r²SCAN gives Y₆C₂PS₃ in #12 an yttrium 4d density of states at the Fermi energy per eV per yttrium atom of 0.27, a carbon 2p density of states at the Fermi energy per eV per carbon atom of 0.061, a phosphorus 3p density of states at the Fermi energy per eV per phosphorus atom of 0.038 and a sulfur 3p density of states at the Fermi energy per eV per sulfur atom of 0.036. r²SCAN gives CrLiN₂ in #33 a chromium 3d density of states at the Fermi energy per eV per chromium atom of 0.65 and a nitrogen 2p density of states at the Fermi energy per eV per nitrogen atom of 0.18. r²SCAN gives MoTiB in #63 a titanium 3d density of states at the Fermi energy per eV per titanium atom of 0.65, a molybdenum 4d density of states at the Fermi energy per eV per molybdenum atom of 0.45 and a boron 2p density of states at the Fermi energy per eV per boron atom of 0.12. r2SCAN+rVV10 predicts that Bi₅In in #65 has an indium 5s density of states at the Fermi energy per eV per indium atom of 0.16, an indium 5p density of states at the Fermi energy per eV per indium atom of 0.24, a bismuth 6s density of states at the Fermi energy per eV per bismuth atom of 0.034 and a bismuth 6p density of states at the Fermi energy per eV per bismuth atom of 0.56. r²SCAN gives AuRh₂Mg₅ in #55 a rhodium 4d density of states at the Fermi energy per eV per rhodium atom of 0.71 and a gold 5d density of states at the Fermi energy per eV per gold atom of 0.055. r²SCAN gives ZnPt₂Pa in #166 a protactinium 6d density of states at the Fermi energy per eV per protactinium atom of 0.75, a protactinium 5f density of states at the Fermi energy per eV per protactinium atom of 1.95, a platinum 5d density of states at the Fermi energy per eV per platinum atom of 0.13 and a zinc 3d density of states at the Fermi energy per eV per zinc atom of 0.011. r2SCAN+U predicts that MnBiSbO₆ in #102 has a bismuth 6s density of states at the Fermi energy per eV per bismuth atom of 0.21, a bismuth 6p density of states at the Fermi energy per eV per bismuth atom of 0.010, a manganese 3d density of states at the Fermi energy per eV per manganese atom of 0.32, an antimony 5s density of states at the Fermi energy per eV per antimony atom of 0.030, an antimony 5p density of states at the Fermi energy per eV per antimony atom of 0.014 and an oxygen 2p density of states at the Fermi energy per eV per oxygen atom of 0.12. r²SCAN gives ZrPt2Zn2 in I4/mmm a zirconium 4d density of states at the Fermi energy per eV per zirconium atom of 0.69, a platinum 5d density of states at the Fermi energy per eV per platinum atom of 0.18 and a zinc 3d density of states at the Fermi energy per eV per zinc atom of 0.006.